{"formula": "BaCu", "sg": "P6_3/mmc", "xc": "vdW-DF-cx", "remark": "doubtful: the average over energy may be far from the value at the Fermi level itself, and can even change the other way", "D(E) averaged from about 0.4 eV below to about 0.4 eV above E_F [states/eV per atom]": 0.655}
{"formula": "ordered Ta0.5Nb0.5N", "sg": "P-6m2", "case": "phosphorus atom occupying a nitrogen lattice site (PN), 1 in 18", "xc": "GGA-PBEsol", "D(E) averaged from about 0.4 eV below to about 0.4 eV above E_F [states/eV per atom]": 0.218}